Task: estimate the r2SCAN+rVV10 result for monoclinic SnTl2KBr6 [P21/c].
Answer: average K Bader charge 0.84 e, average Tl Bader charge 0.70 e, average Sn Bader charge 1.46 e and average Br Bader charge -0.62 e

Task: estimate the r2SCAN result for hexagonal Al3Ir [P63/mmc].
Answer: second-order elastic constant C11 271 GPa, second-order elastic constant C12 194 GPa, second-order elastic constant C13 48.8 GPa, second-order elastic constant C33 366 GPa and second-order elastic constant C44 58.4 GPa

Q: What does r2SCAN give for cubic ZnPtTi6 [Pm-3]?
A: The ⟨V_Bader⟩(Ti) is 13.0 Å3, the ⟨V_Bader⟩(Pt) is 28.0 Å3 and the ⟨V_Bader⟩(Zn) is 21.6 Å3.

Q: What does r2SCAN+rVV10 give for hexagonal PtTe2 [P63mc]?
A: The average Pt Bader charge is -0.43 e and the average Te Bader charge is 0.22 e.

Task: estimate the r2SCAN+U shifted to the HSE06 gap result for triclinic MoAgF6 [P-1].
Answer: calculated absorption onset relative to the band gap 0.22 eV, optical absorption edge at 10 μm⁻¹ (direct transitions only) 2.65 eV, optical absorption coefficient for vertical transitions at a wavelength of 589 nm 0.88 per μm and ideal solar cell efficiency for a 0.5 μm thick absorber with direct absorption only 17.9 %

Q: What does r2SCAN+rVV10 give for triclinic C6H20BGaO [P-1]?
A: The ΔE_hull is 168 meV/atom, the cohesive energy per atom is 3.83 eV/atom and the density ρ is 1.29 g/cc.

Task: estimate the r2SCAN result for monoclinic FeGeP6 [C2/m].
Answer: P–P nearest-neighbor distance 2.19 Å, shortest Fe–P distance 2.21 Å and shortest Ge–P distance 2.43 Å

Q: What does r2SCAN give for trigonal V2IrSrO8 [P-3m1]?
A: The magnetic moment per atom is 0.00 μB per atom.

Q: What does r2SCAN give for triclinic In4Au2Pt [P-1]?
A: The shortest Pt–In distance is 2.71 Å and the shortest Au–In distance is 2.76 Å.

Task: estimate the r2SCAN result for monoclinic Cu3Se2S [Cc].
Answer: average Cu Bader charge 0.55 e, average Se Bader charge -0.48 e and average S Bader charge -0.69 e

Q: What does r2SCAN give for tetragonal Ga2ScY2 [P4/mbm]?
A: The plasma frequency is 2.00 eV, the root-mean-square Fermi velocity is 2.39 ×10⁵ m/s, the ρ0 × λ is 31.2 ×10⁻¹⁶ Ω m², the lowest plasma frequency ωp is 1.59 eV, the maximum plasma energy ħω_p is 2.63 eV and the figure of merit ρλ along the optimal transport axis is 18.6 ×10⁻¹⁶ Ω m².

Q: What does r2SCAN give for tetragonal RhBa2O3F [P4/nmm]?
A: The bulk-to-shear modulus ratio is 2.26, the longitudinal wave velocity is 4.85 km s⁻¹, the transverse sound velocity is 2.56 km s⁻¹, the Debye sound velocity vD is 2.86 km s⁻¹, the Debye temperature (ΘD) is 337 K and the theoretical minimum κL is 0.87 W m⁻¹ K⁻¹.

Task: estimate the HSE06 result for cubic AlRbO2 [Fd-3m].
Answer: calculated minimum direct band gap 5.09 eV and calculated E_gap with SO coupling 5.09 eV

Task: estimate the r2SCAN result for cubic ZnCuPdTi [F-43m].
Answer: compression modulus 156 GPa

Q: What does r2SCAN give for tetragonal CaSr2 [I4/mmm]?
A: The intensity reflection coefficient at 450 nm is 59 %, the intensity reflection coefficient at 550 nm is 75 %, the intensity reflection coefficient at 633 nm is 75 % and the intensity reflection coefficient at 650 nm is 74 %.

Q: What does r2SCAN+rVV10 give for monoclinic Pb2AgBr5 [C2/c]?
A: The shear modulus of elasticity is 11.1 GPa, the Young's modulus E is 30.1 GPa, the transverse contraction ratio is 0.36, the density ρ is 6.62 g/cc, the bulk modulus is 34.7 GPa and the universal elastic anisotropy index is 0.56.

Task: estimate the r2SCAN+rVV10 result for monoclinic C7H15BrN2O [P21].
Answer: nitrogen 2p occupation number per atom 3.0, occupied N 2p band center relative to the valence band maximum -4.00 eV, bromine 4p occupation number per atom 5.7 and occupied Br 4p band center relative to the valence band maximum -0.18 eV

Task: estimate the r2SCAN+rVV10 result for K3AsS3 [P213].
Answer: density of states effective mass for electrons 20 m0, effective conduction band density of states (300 K) 2.2e+21 per cm³, energy distance from the lowest conduction band to the next 0.00 eV, hole eff. mass 13 m0, effective hole mass for density of states calculations 16 m0 and VB effective density of states at 300 K 1.5e+21 per cm³

Task: estimate the r2SCAN result for orthorhombic Y2PSe [Pmmn].
Answer: worst-axis resistivity scaling figure of merit ρ0 × λ 42.7 ×10⁻¹⁶ Ω m²

Q: What does r2SCAN+rVV10 give for monoclinic SmLa2Rb3Te6 [C2/m] (remark: 4f levels left out)?
A: The calculated energy band gap is 1.82 eV.

Task: estimate the r2SCAN result for orthorhombic CoNbZr [Fmmm].
Answer: worst-axis resistivity scaling figure of merit ρ0 × λ 16.2 ×10⁻¹⁶ Ω m²

Q: What does HSE06 give for triclinic C13H13N3O3 [P-1]?
A: The calculated minimum direct band gap is 2.02 eV and the calculated E_gap with SO coupling is 2.00 eV.

Task: estimate the r2SCAN result for tetragonal ZnSrAs2 [I4/mmm].
Answer: position of the reflectivity dip 590 nm and R at the reflectance dip 18 %

Task: estimate the r2SCAN+U result for FeNbO4 [C2/m].
Answer: compression modulus 177 GPa